DFT results

Rh₂La₃ (#148), neutral Vac_La defect (14-fold site), Rh-rich case, periodic cell with 30 atoms; DFT (LDA) (remark: doubtful: it includes the strain energy of another functional's geometry); energy of formation 0.36 eV
Se₈Te₃O (#5); r2SCAN+rVV10 (remark: doubtful: it relaxed to a cell whose proportions differ from the given one's by over 8%); heat of formation -0.01 eV per atom
ordered Ba₀.₇₅Sr₀.₂₅O (#65); DFT-HSE06; a-axis length 7.702 angstrom; unit cell dimension b 10.88 angstrom; lattice parameter c 3.846 angstrom; ρ 5.807 g/cm^3; average nearest-neighbor distance ⟨dNN⟩ 2.693 angstrom; mean bond length at the Ba site for 6-fold coordination 2.739 angstrom
Cd5SeS2Te2 (Cm); DFT-PBEsol (remark: doubtful: the gap is so narrow that the bands may be inverted); electron band mass 0.05 m_e